Calculated properties

RPBE on r2SCAN geometries run on α-cristobalite SiO2(101) with 4.9 single silanols per nm², after adding 2.5 HF per nm², one impact of a neutral 25 eV Ar atom, incident along the normal, on a line that passes 1.30 Å from O 1.1 Å below the top and 0.26 Å from Si 2.1 Å below the top, slab at 0 K, at the moment of the greatest force on the projectile (remark: not checked against measurements; one trajectory, not a mean) finished: relative potential energy (reference: substrate at rest, projectile far from the surface) = 14.04 eV
r2SCAN+rVV10 run on p(2×2) asymmetric-dimer phase of bare Ge(100), band of the rock of CH3 bonded to C (mixed with the N-C stretch of CH2 bonded to C and N; C-C stretch of CH3 bonded to C; the 2nd highest in wavenumber of 3 such; one mode per cell) at the reacting site after the step Hf(NEtMe)4 → Hf(NEtMe)3* + NEtMe*, 1.3 nm² cell (remark: the product may have lower forms) finished: harmonic vibrational wavenumber ν̃ = 890 cm-1, harmonic frequency of the deuterated isotopologue (D replacing H) = 722 cm-1
r2SCAN on r2SCAN+rVV10 geometries run on clean Ru(0001) surface, C atom (in C7H9; bonded to 3 C, and to Ru of the surface) of the adsorbed product of the step Ru(EtCp)2 → Ru(EtCp)* + EtCp*, coverage 0.99 per nm² (remark: the product may have lower forms) finished: Q_Bader of C (ground state) = -0.13 e, QTAIM charge of C in the presence of the core hole, including the hole's charge = -1.17 e, change in adsorbate Bader electron population from the ground state to the core-hole state (overestimates electron transfer) = 0.86
optB88-vdW//rev-vdW-DF2 run on reaction tmm* → CH2CCH2* + CH2* on Al-terminated NiAl(100), tmm: trimethylenemethane (remark: not checked against measurements) finished: ΔrE for separately adsorbed species = 0.16 eV
PBEsol ΔSCF on r2SCAN+rVV10 geometries run on a-HfO2 with OH coverage of 6.7 nm⁻², Al atom (in C6H19AlN3; bonded to 3 N, and to O of the surface) of reacted Al(NMe2)3 (turned into C6H19AlN3 (with H from the slab, on Hf and O)), coverage 0.84 per nm² (remark: its lab check passed, but had no case like this; one small patch, and a learned potential made the glass; its calibration, in a metal, may not carry over; other products may be lower) finished: BE(Al 2p3/2) relative to E_vac of the surface prior to adsorption (single-line experimental calibration) = 78.51 eV
RPBE at r2SCAN's lattice run on hexagonal La2O3 (P-3m1), complex of a nitrogen-on-oxygen substitution and the oxygen vacancy (N_O–V_O), charge -1, at a 4-fold site of O and a 6-fold site of O, Cs symmetry, atom: the defect's N, with 4 La as neighbours finished: largest wavenumber from the one-atom partial Hessian (rest of the lattice frozen) = 479 cm-1
HSE06 ΔSCF on r2SCAN+rVV10 geometries run on pristine Cu2O(111), surface Cu atom (bonded to 2 O, and to C and Mo of the adsorbate; 0.8 Å below the adsorbate-free surface's top heavy atom) beside intact adsorbed Mo(CO)6, coverage 0.81 per nm² (remark: its lab check passed, but had no case like this; another termination may be more stable; the surface is metastable, as it has a lower form; partly dissociated, with a bond stretched by over 18%; includes a rearrangement of the slab; its calibration, in a metal, may not carry over; a bond of the surface opens; less sure for a transition metal in a compound) finished: BE(Cu 2p3/2) relative to E_vac of the surface prior to adsorption (single-line experimental calibration) = 937.66 eV
HSE06 run on Al2O3/In0.5Ga0.5As(001) with the substrate ending in a cation plane, Al atom (bonded to 4 O at 1.69 to 1.97 Å; 2.8 Å from the defect's centre; 3.4 Å into the amorphous Al2O3 from the interface) at an O vacancy (charge +2; 0.8 Å into the amorphous Al2O3 from the interface) in a stack (remark: one small model of the interface; the alloy is an ordered stand-in; atoms move off their sites) finished: ground-state Al partial charge from intrinsic atomic orbitals = 1.38 e
HSE06 on r2SCAN geometries run on a-InZnO (In:Zn = 1:3), Zn atom (bonded to 4 O at 1.91 to 2.02 Å), defect-free, quenched sample 7 (remark: such values missed their lab check; a learned potential made the glass) finished: ⁶⁷Zn C_Q = -15.2 MHz
r2SCAN run on WC (P-6m2), vacancy-mediated tantalum diffusion, on W's site, paired with a vacancy of W (remark: not checked against measurements) finished: vacancy–solute binding energy, positive for attraction = 0.30 eV
r2SCAN+rVV10 run on polar orthorhombic HfO2 (space group Pca2_1) with 3.12% of the cations replaced by Ba and 3.12% by Mo, stress-free, one quasi-random Hf30BaMoO64 cell finished: O effective coordination number = 3.3, average length of bonds to O = 2.121 Å
r2SCAN on PBEsol geometries run on non-crystalline Ti48Si12N40, melt-quenched (remark: a learned potential made the glass) finished: density of states at the Fermi level = 0.42 states/(eV atom)
r2SCAN with HSE06 band edges run on GaAl3P4 (P-43m), interstitial nitrogen atom (N_i), an ordered alloy, with the pure elements as reservoirs (remark: a lower state may be missing; not checked against measurements) finished: formation energy with the Fermi level at midgap = 1.64 eV, ground-state defect charge for EF − EV = Eg/2 = 0.00 e
HSE06 on r2SCAN geometries run on amorphous mixed oxide of indium, gallium and zinc in the atomic proportions 2:3:1, O atom (bonded to 1 In and 2 Ga at 1.84 to 2.11 Å) (the higher in coupling of 2 such), defect-free, quenched sample 6 (remark: such values missed their lab check; a learned potential made the glass) finished: ¹⁷O quadrupolar coupling constant C_Q = 4.52 MHz
transition-state theory on rev-vdW-DF2//r2SCAN+rVV10 run on β-Si3N4(0001) with respective NH2 and NH surface densities of 6.0 and 6.0 nm⁻², reaction N-H* + AlMe2Cl → N-AlMe2* + HCl (first ligand exchange), 1.50 nm² cell (remark: r2SCAN+rVV10 missed its lab check on barriers; the products lie above the transition state; the saddle may be that of another motion) finished: lg(r/s⁻¹) per vacant site for reaction from the gas phase at 400 °C and 1 Torr = -0.3, common logarithm of the rate coefficient in s⁻¹ for reaction from the adsorbed state at T = 100 °C = -8.4, common logarithm of the rate coefficient in s⁻¹ for reaction from the adsorbed state at T = 200 °C = -3.8, common logarithm of the rate coefficient in s⁻¹ for reaction from the adsorbed state at T = 300 °C = -0.7, common logarithm of the rate coefficient in s⁻¹ for reaction from the adsorbed state at T = 400 °C = 1.4
r2SCAN with HSE06 band edges + a hydrogenic model with r2SCAN's band mass run on anosovite-type Ta3N5, interstitial potassium atom (K_i) (remark: a lower state may be missing) finished: (1+/0) CTL above the VBM = 2.27 eV, donor ionization energy (1+/0) = 0.00 eV
r2SCAN+rVV10 run on bare rutile SnO2(110), C atom (in CHO2; bonded to H and 2 O) of reacted HCOOH (split into CHO2 (on Sn) and H (on O)), coverage 0.78 per nm² (remark: other products may be lower) finished: d(C–H) = 1.10 Å, distance from C to its nearest bonded O neighbour = 1.26 Å, largest bonded C–O distance = 1.27 Å, vertical distance above the highest heavy atom of the adsorbate-free surface = 1.2 Å
r2SCAN run on InGaZnO4 quenched into the amorphous state at 270 K ps⁻¹, Zn atom (bonded to 4 O; 3.36 Å from the defect) at an O vacancy with one H 4.0 Å away (charge -1; as H on metal; the missing O was bonded to 2 In and 1 Ga; the metals nearest to the vacant site are Zn at 1.7 Å, In at 2.0 Å, In at 2.5 Å, Zn at 3.0 Å and Ga at 3.5 Å) (remark: such values missed their lab check; a learned potential made the glass; it may ionize in a larger cell; metals trap two of the electrons, and in HSE06 such forms are almost never as stable as charge +1) finished: ⁶⁷Zn C_Q = 24.3 MHz, electric-field-gradient (EFG) asymmetry η = 0.55
HSE06 on r2SCAN geometries run on a-InGaO (In:Ga = 1:5), O atom (bonded to 3 Ga; 3.35 Å from the defect) at interstitial H (charge +1; as a hydroxyl; nearest metals Ga at 2.3 Å, Ga at 2.5 Å, In at 2.8 Å, Ga at 2.8 Å and In at 3.3 Å) (remark: such values missed their lab check; a learned potential made the glass; includes a lasting rearrangement of the glass) finished: ¹⁷O quadrupolar coupling constant C_Q = 3.54 MHz
RPBE on r2SCAN geometries run on W (Im-3m), vacancy-mediated bismuth diffusion, on W's site, paired with a vacancy of W (remark: not checked against measurements) finished: activation energy for migration in three dimensions = 2.40 eV, E_saddle,max (solute hops) − E_min (solute–vacancy pair) = 0.20 eV, vacancy–solute binding energy, positive for attraction = 1.33 eV
r2SCAN with HSE06 band edges run on Ga7AlAs8 (F-43m), interstitial oxygen atom (O_i), an ordered alloy, with the pure elements as reservoirs (remark: a lower state may be missing; not checked against measurements) finished: formation energy with the Fermi level at midgap = -1.57 eV, ground-state defect charge for EF − EV = Eg/2 = 0.00 e
HSE06 run on galena (PbS) (Fm-3m), Ru on Pb's site (remark: spin-orbit coupling matters here, and is left out; less sure for a partly filled d or f shell; this method missed its lab check) finished: (1+/0) CTL above the VBM = 0.49 eV, donor ionization energy (1+/0) = 0.32 eV
r2SCAN on r2SCAN+rVV10 geometries run on glassy La2Si2O7, reaction La-O + NH3 → La-NH2 + H-O of one molecule with one La-O bond, at one 2.36 Å bond picked for a low transition state, with the attacked La bonded to 7 O, and the leaving O to 3 La at angles of 109° and 110° to the bond (remark: the same calculation in r2SCAN+rVV10 missed its lab check on reaction energies; a learned potential made the glass; other bonds change too; the search is unsure in glasses with a metal; the attacked bond doesn't fully break) finished: overall reaction energy from the free gas molecule and guest-free glass to the product (negative if downhill) = -0.15 eV
r2SCAN+rVV10 run on hydroxyl-covered monoclinic ZrO2(-111) with a bridging OH density of 4.5 × 10¹⁴ cm⁻², C atom (bonded to 3 H and C) of intact adsorbed HexSH, coverage 0.75 per nm² (remark: at best metastable, as a reacted form is lower) finished: distance from C to its nearest bonded H neighbour = 1.09 Å, largest bonded C–H distance = 1.10 Å, C-C bond distance = 1.53 Å, vertical distance above the highest heavy atom of the adsorbate-free surface = 1.7 Å
r2SCAN run on polar orthorhombic (Pca21) HfO2 with La on 6.25% of the cation sites and Ta on 6.25% of the cation sites, clamped to the polar phase's (001) plane at 0% biaxial strain, in its own lowest orientation, one quasi-random Hf28La2Ta2O64 cell (remark: not checked against measurements) finished: minimum pseudocubic lattice parameter = 5.070 Å, pseudocubic lattice parameter bpc, with apc ≤ bpc ≤ cpc = 5.096 Å, long-axis lattice parameter of the pseudocubic cell = 5.274 Å
LAK on r2SCAN geometries run on amorphous mixed oxide of indium, gallium and zinc in the atomic proportions 1:3:6, In atom (bonded to 5 O; 3.65 Å from the defect) at an O vacancy with one H 2.4 Å away (charge -1; as H on metal; the missing O was bonded to 2 In, 1 Ga and 1 Zn; the metals nearest to the vacant site are In at 1.7 Å, Ga at 1.9 Å, Zn at 2.3 Å, In at 2.6 Å and Zn at 3.4 Å) (remark: such values missed their lab check, which had only other elements; a learned potential made the glass; it may ionize in a larger cell; metals trap two of the electrons, and in HSE06 such forms are almost never as stable as charge +1) finished: QCC C_Q for In-115 = 244 MHz
PBEsol on rescaled r2SCAN geometries run on Mo (Im-3m), Cl–Cl solute pair (both atoms on Mo lattice sites), 108-site supercell (remark: not checked against measurements; the two sharing one site, which wasn't tried, may be lower; only an order of magnitude, with no vibrational entropy) finished: common logarithm of the equilibrium pair formation constant at 100 °C (pairs over the product of unbound solutes, each normalised per host atom, at infinite dilution) = 10.7, common logarithm of the equilibrium pair formation constant at 400 °C (pairs over the product of unbound solutes, each normalised per host atom, at infinite dilution) = 6.0
r2SCAN+rVV10 run on PH3 on AlN(10-10) (F on every top Al, H on every top N, one each), coverage 1.08 per nm², intact (remark: not checked against measurements) finished: adsorbate binding energy Eb (more negative = stronger binding) = -0.40 eV
RPBE run on RuSi (Pm-3m), in shear on (001) along [100], other stresses relaxed (remark: not checked against measurements; in r2SCAN an instability sets in before the peak) finished: engineering shear strain γ at the ideal shear strength = 31.5 %
HSE06 run on vacancy on the Ga site near the interface of SiO2 and GaN (1-100), 6.3 Å into the GaN from interface 1, at a site bonded to 4 N (remark: one site in one model; this method missed its lab check) finished: optical (vertical) defect level for charge -2 → -3, referenced to the valence band edge of GaN = 3.05 eV, Franck-Condon relaxation energy in charge state -3 after the vertical transition from -2 = 0.70 eV, optical (vertical) defect level for charge -3 → -2, referenced to the valence band edge of GaN = 1.76 eV, Franck-Condon relaxation energy in charge state -2 after the vertical transition from -3 = 0.59 eV, offset ΔQ of the potential energy minima in the configuration coordinate diagram, -2/-3 = 1.9 amu^½ Å
HSE06 run on tetragonal SrTiO3 (I4/mcm), Ru on Ti's site, net spin 2 μB at charge +2 and 3 μB at charge +1 (remark: depends on the cell's size; may include a distortion of the host itself; such energies were too low in their lab check) finished: vertical photoluminescence energy for electron capture at charge +2 = 2.09 eV, vertical excitation energy from the VBM to the defect level, initial charge state +2 = 1.26 eV
HSE06 on r2SCAN geometries run on a-GaZnO (Ga:Zn = 1:1), O atom (bonded to 1 Ga and 3 Zn at 1.87 to 2.13 Å), defect-free, quenched sample 5 (remark: such values missed their lab check; a learned potential made the glass) finished: ¹⁷O quadrupolar coupling constant C_Q = -3.94 MHz